DFT results

crystal	case	theory	remark	IIR per cell (E ⊥ surface) [km/mol]
α-cristobalite SiO2(101) with 4.9 single silanols per nm²	band of the O-C stretch of CH3 bonded to O (mixed with the bend of OH bonded to Hf and Si; the lower in wavenumber of 2 such; one mode per cell) at the reacting site after the step O-Hf(OMe)3* + H2S → O-Hf(OMe)2(SH)* + MeOH (earlier: Hf(OMe)4 monomer binds at O-H and loses OMe as MeOH), 1.6 nm² cell	DFT-PBEsol	not checked against measurements; the product may have lower forms	8.4